With r²SCAN, we obtain for the (0001) surface of LaZnGa (P63/mmc) (ending in ZnGa over La) a work function Φ of 4.4 eV.